{"formula": "Mo(NH₂)F₅_ads + H_ads → Mo(NH₂)F₄_ads + HF_ads on Mo₂N(001) (β phase, Mo/N-terminated)", "xc": "harmonic transition-state theory on optB88-vdW//rev-vdW-DF2", "remark": "the same calculation in rev-vdW-DF2 missed its lab check on barriers", "lg(k_f/s⁻¹) at 200 °C, site-normalised, unit coverages": 0.0, "lg(k_f/s⁻¹) at 300 °C, site-normalised, unit coverages": 2.1, "lg(k_f/s⁻¹) at 400 °C, site-normalised, unit coverages": 3.6, "log10(k_rev/s⁻¹) at 300 °C, per site at unit coverages": -3.1}
{"formula": "surface reaction cyclo[CH(SiCl₃)CHCHCHCH](ads) → cyclo[CH(SiCl₂)CHCHCHCH](ads) + Cl(ads) on PtSi(011) (Si termination, b < a < c setting)", "xc": "harmonic transition-state theory on r²SCAN+rVV10//rev-vdW-DF2", "remark": "the same calculation in rev-vdW-DF2 missed its lab check on barriers", "log10 k_fwd (s⁻¹) at 200 °C": 1.5, "log10 k_fwd (s⁻¹) at 300 °C": 3.5, "log10 k_fwd (s⁻¹) at 400 °C": 5.0, "log10(k_rev/s⁻¹) at 300 °C, per site at unit coverages": -6.0, "log10 of the reactive sticking probability at 300 °C": 0.0}
{"formula": "Al(N(CH₃)₂)2* + CoCl₂* → Al(N(CH₃)₂)2Cl* + CoCl* on the Al/Co-terminated CoAl(110) surface", "xc": "harmonic transition-state theory on r²SCAN+rVV10//rev-vdW-DF2", "remark": "the same calculation in rev-vdW-DF2 missed its lab check on barriers; the energy of spin polarization is rev-vdW-DF2's; may be too high, as its change with spin is borrowed; a lower minimum lies just before the saddle; the slab's lower magnetic state isn't used", "lg(k_f/s⁻¹) at 200 °C, site-normalised, unit coverages": 6.4, "lg(k_f/s⁻¹) at 300 °C, site-normalised, unit coverages": 7.5, "lg(k_f/s⁻¹) at 400 °C, site-normalised, unit coverages": 8.3}
{"formula": "dissociation of adsorbed SiHI into SiI* and H* on Si-terminated TaSi₂(10-12)", "xc": "harmonic transition-state theory on rev-vdW-DF2", "remark": "this method missed its lab check on barriers", "log10 k_fwd (s⁻¹) at 200 °C": 13.0, "log10 k_fwd (s⁻¹) at 300 °C": 13.1, "log10 k_fwd (s⁻¹) at 400 °C": 13.1, "log10(k_rev/s⁻¹) at 300 °C, per site at unit coverages": 10.6}
{"formula": "dissociation of adsorbed Si₂Cl₆ into 2 adsorbed SiCl₃ on the Si-terminated CoSi₂(111) surface", "xc": "harmonic transition-state theory on r²SCAN+rVV10//rev-vdW-DF2", "remark": "the same calculation in rev-vdW-DF2 missed its lab check on barriers; only an estimate, as no saddle converged", "log10 k_fwd (s⁻¹) at 200 °C": -5.9, "log10 k_fwd (s⁻¹) at 300 °C": -2.6, "log10 k_fwd (s⁻¹) at 400 °C": -0.3, "log10(k_rev/s⁻¹) at 300 °C, per site at unit coverages": -19.2, "log10 of the reactive sticking probability at 300 °C": -15.6}
{"formula": "decomposition of adsorbed Mo(OH)Cl₃ to adsorbed MoCl₃ and adsorbed OH on the Mo(110) surface", "xc": "harmonic transition-state theory on rev-vdW-DF2", "remark": "this method missed its lab check on barriers; the path may rise further; only an estimate, as no saddle converged; further bonds break past the saddle", "log10 k_fwd (s⁻¹) at 200 °C": 8.7, "log10 k_fwd (s⁻¹) at 300 °C": 9.5, "log10 k_fwd (s⁻¹) at 400 °C": 10.2, "log10(k_rev/s⁻¹) at 300 °C, per site at unit coverages": 13.1}
{"formula": "the reaction AlClI* → AlI* + Cl* on Al-terminated θ-CuAl2(001)", "xc": "harmonic transition-state theory on RPBE//rev-vdW-DF2", "log10 k_fwd (s⁻¹) at 200 °C": 7.8, "log10 k_fwd (s⁻¹) at 300 °C": 8.6, "log10 k_fwd (s⁻¹) at 400 °C": 9.2, "log10(k_rev/s⁻¹) at 300 °C, per site at unit coverages": 9.7}
{"formula": "dissociation of adsorbed TiF₄ into TiF₃* and F* on Al-terminated Al₃Ti(110)", "xc": "harmonic transition-state theory on RPBE//rev-vdW-DF2", "log10 k_fwd (s⁻¹) at 200 °C": 3.6, "log10 k_fwd (s⁻¹) at 300 °C": 5.4, "log10 k_fwd (s⁻¹) at 400 °C": 6.6, "log10(k_rev/s⁻¹) at 300 °C, per site at unit coverages": 11.3, "log10 of the reactive sticking probability at 300 °C": -1.9}